Computed values

[PBEsol] NbW2C3 [P-6m2], P3m1 ordering, 33% unlike pairs (remark: doubtful: the cells may differ in a second way, such as a distortion that only some of them made, so their differences needn't come from the stated change): energy per atom referenced to the P3m1-ordered phase with 17% unlike pairs = -450.8 meV/atom
[PET-OMAD-S (machine-learned potential)] Y4Se3 [R-3m]: volume = 24.8 Å³ per atom
[r2SCAN] germanium carbide (GeC) [P3m1], -4.5% (0001) biaxial strain (remark: without LO-TO splitting): highest phonon wavenumber at q = 0 (without LO–TO splitting) = 835 cm^-1
[PBE0@PBE] CaMgPt3O8 [R3m]: calculated minimum vertical band gap = 3.884 eV
[r2SCAN] carborundum (SiC) [P3m1]: density of states within about 0.4 eV of the Fermi energy = 0.068 states/eV per atom
[GW (G0W0@PBE)] cubic potassium cadmium trifluoride: calculated minimum vertical band gap = 7.975 eV
[PW91] V6AuSi [Pm-3]: density of states within about 0.2 eV of the Fermi energy = 1.822 states/eV per atom, maximum spin magnetic moment on a single atom = 0.000 Bohr magnetons
[SevenNet-0 (machine-learned potential)] ZrSiC2 [P-4m2] (remark: doubtful: it relaxed to a cell whose proportions differ from the given one's by over 8%; without LO-TO splitting): highest phonon wavenumber at q = 0 (without LO–TO splitting) = 655 cm^-1
[MACE-MPA-0 (machine-learned potential)] HfWO4 [Cmmm] (remark: doubtful: it relaxed to a cell whose proportions differ from the given one's by over 8%; without LO-TO splitting): highest phonon wavenumber at q = 0 (without LO–TO splitting) = 664 cm^-1
[r2SCAN] aluminium nitride (AlN) [P-6m2], pressure: 3 GPa: enthalpy difference with respect to wurtzite = 854.1 meV/atom
[MACE-MPA-0 (machine-learned potential)] GeZnSnO4 [Pmma]: K0 = 131 GPa
[LDA] SnPtS4 [P2/m], -2% (100) biaxial strain (remark: doubtful: it includes the strain energy of another functional's geometry): E_strain = 3.272 meV/atom